Simulation summary

Task: estimate the r²SCAN+rVV10 result for Au₃Cl₄Cs₈F [R-3m, rhombohedral].
Answer: average Bader volume per Cs atom 39.5 Å³, average Bader volume per Au atom 47.8 Å³, average Bader volume per Cl atom 39.8 Å³ and average Bader volume per F atom 23.3 Å³

Task: estimate the r²SCAN result for HoPdSn intermetallic [P-62m, hexagonal].
Answer: average Bader volume per Ho atom 16.6 Å³, average Bader volume per Pd atom 23.4 Å³ and average Bader volume per Sn atom 24.1 Å³